crystal & space group & case & method & remark & vacuum work function [eV] & measured \\
\hline
Nb2PdS6 & - & 2D form & LDA & - & 5.8 & - \\
Ta2V3CN4 & I4/mmm & (110) surface, 8.4 Å film & PBE & - & 3.2 & - \\
Ga3ScC3 (11-20) & P-6m2 & 5.1 Å film & PBEsol & - & 4.0 & - \\
tungsten & - & (111)-oriented film, about 7 Å thick, with Nb for the outermost W & optB86b-vdW & - & 3.7 & - \\
CaF2-type nickel disilicide (111) & - & 18.7 Å film & LDA & - & 4.7 & NiSi2 (Fm-3m): work function 5.03 eV \\
W3Mn & R-3m & (0001) surface, 3.6 Å film & LDA & - & 4.6 & - \\
FeB-type titanium monosilicide (001) & - & 12.4 Å film & r2SCAN & - & 4.1 & - \\
copper & - & (0001)-oriented film, about 13 Å thick & PBEsol & - & 4.8 & - \\
HfTaSe4 & - & Bi substituting for Se (next to 2 Hf and 1 Ta) in a sheet, 4.17% Bi & LDA & doubtful & 5.2 & - \\
NiRu3 (110) & Pmmm & 4.3 Å film & PBE & - & 5.2 & - \\
platinum digermanide & - & (010)-oriented film, about 12 Å thick, with Pb for the outermost Ge & PBEsol & - & 4.1 & - \\
TiMoFe2 & P4/mmm & (110) surface, 4.2 Å film & LDA & doubtful & 4.3 & - \\
NbRuCoAl & P4mm & (110) surface, 4.3 Å film & PBE & - & 4.7 & - \\
hcp manganese (0001) & P63/mmc & 4.0 Å film & PBEsol & doubtful & 5.0 & Mn (I-43m): work function 3.83 eV (recommended value) \\
Mo4Ta (010) & Fmmm & 9.1 Å film & LDA & - & 4.9 & - \\
PtCuAl2 & P21 & (001) surface, 4.8 Å film & PBEsol & - & 4.6 & - \\
corundum V2O3 & R-3c & (0001) surface, 9.5 Å film & optB88-vdW & - & 3.1 & V2O3 (R-3c): work function 4.9 eV (average for clean surface) \\
Co3Ta & - & (0001)-oriented film, about 10 Å thick, with Ag for the outermost Co & r2SCAN & doubtful & 5.0 & - \\
L12 Pd3Sn & Pm-3m & (111) surface, 7.0 Å film & HSE06 & doubtful & 5.0 & - \\
Al6In & - & (100)-oriented film, about 14 Å thick ({221} on the underlying cubic axes) & PBEsol & - & 4.0 & - \\
B2 AuMg (110) & Pm-3m & 6.9 Å film & LDA & - & 4.1 & - \\
fcc titanium (001) & - & 8.2 Å film & WC & - & 4.1 & Ti (P63/mmc): work function 4.33 eV (clean surface in vacuum) \\
In4CuAg (100) & I422 & 6.8 Å film & r2SCAN & - & 4.2 & - \\
V2Nb3TaC6 (100) & C2/m & 4.6 Å film & r2SCAN & - & 4.2 & - \\